1. Li2MgCd (Fm-3m), (110) facet, film thickness 7.1 Å: DFT-PBE average nearest-neighbor distance ⟨dNN⟩ 2.844 angstrom, slab thickness between the outermost nuclei 5.036 angstrom, separation of the closest pair of atoms 2.792 angstrom
2. TlAuP2 (R3m), (11-20) facet, film thickness 8.1 Å: DFT-PBEsol average nearest-neighbor distance ⟨dNN⟩ 2.398 angstrom, slab thickness between the outermost nuclei 7.119 angstrom, separation of the closest pair of atoms 2.302 angstrom
3. PdAuSn8 (C222), (010) facet, film thickness 17.4 Å: DFT-PBEsol average nearest-neighbor distance ⟨dNN⟩ 2.773 angstrom, slab thickness between the outermost nuclei 14.28 angstrom, separation of the closest pair of atoms 2.727 angstrom
4. Ga5P2As2Sb (Imm2), (100) facet, film thickness 8.0 Å: DFT-PBEsol average nearest-neighbor distance ⟨dNN⟩ 2.407 angstrom, slab thickness between the outermost nuclei 7.190 angstrom, separation of the closest pair of atoms 2.326 angstrom
5. Al3P2As, (100) surface slab, approximately 8 Å thick, {110} in cubic notation, with antimony replacing the outermost arsenic: DFT-PBEsol average nearest-neighbor distance ⟨dNN⟩ 2.363 angstrom, vertical distance between the top and bottom atoms 7.101 angstrom, nearest-neighbor distance between a substituted site and the rest of the film 2.621 angstrom
6. VRh2Sn (I4/mmm), (100) facet, film thickness 6.0 Å: DFT-PBEsol average nearest-neighbor distance ⟨dNN⟩ 2.638 angstrom, slab thickness between the outermost nuclei 4.619 angstrom, separation of the closest pair of atoms 2.566 angstrom
7. Pt2SSe2Te (P3m1), sheet, 2 layers: PBE+D3(BJ) average nearest-neighbor distance ⟨dNN⟩ 2.532 angstrom, vertical distance between the top and bottom atoms 17.32 angstrom, average interlayer spacing 9.706 angstrom
8. rosiaite (PbSb2O6), (11-20) facet, film thickness 8.1 Å: DFT-PBE average nearest-neighbor distance ⟨dNN⟩ 2.022 angstrom, slab thickness between the outermost nuclei 7.742 angstrom, separation of the closest pair of atoms 1.898 angstrom
9. hcp Co (P63/mmc), (0001) facet, film thickness 9.9 Å: DFT-PBEsol average nearest-neighbor distance ⟨dNN⟩ 2.404 angstrom, slab thickness between the outermost nuclei 7.849 angstrom, separation of the closest pair of atoms 2.393 angstrom
10. Mg5CdO6 (C2/m), (100) facet, film thickness 13.9 Å: DFT-PBE average nearest-neighbor distance ⟨dNN⟩ 2.095 angstrom, slab thickness between the outermost nuclei 12.71 angstrom, separation of the closest pair of atoms 2.037 angstrom
11. Hf3ZrN4 (R-3m), (11-20) surface, 4.8 Å film: DFT-PBEsol average nearest-neighbor distance ⟨dNN⟩ 2.190 angstrom, slab thickness between the outermost nuclei 3.072 angstrom, separation of the closest pair of atoms 2.167 angstrom
12. orthorhombic SrCuO2, (001) facet, film thickness 8.0 Å: DFT-PBE average nearest-neighbor distance ⟨dNN⟩ 2.042 angstrom, slab thickness between the outermost nuclei 6.094 angstrom, separation of the closest pair of atoms 1.878 angstrom